First-principles data

Task: estimate the PBE+D3(BJ) result for InGa3Te2Se2 in P3m1, No. 156 (under uniaxial strain of +1% in the [0001] direction).
Answer: lowest zone-centre optic mode frequency (negative when imaginary) 18.60 cm^-1

Q: What does GFN1-xTB (tight binding) give for TiMo3S4Se4 in Pmm2, No. 25 (ε_biax = +3% in the (010) plane, all other strains zero) (remark: doubtful: it relaxed to a cell whose proportions differ from the given one's by over 8%)?
A: The electronic density of states near the Fermi level (within about 0.4 eV) is 0.415 states/eV per atom, the strain energy per atom is 6.393 meV atom⁻¹ and the average in-plane normal stress (+ tensile, − compressive) is 4.220 GPa.